## MoH2Cp2* → MoH2(Cp)* + (Cp)* on Mo(321) precovered with 10.8 H per nm², surface cell area 1.67 nm²
harmonic transition-state theory on r2SCAN+rVV10//rev-vdW-DF2 results
remark: the same calculation in rev-vdW-DF2 missed its lab check on clean surfaces' barriers; may be too fast, as any rise to the separated fragments isn't counted
common logarithm of the reaction probability per surface collision from the gas phase at 300 °C, layer blocking not included: 0.0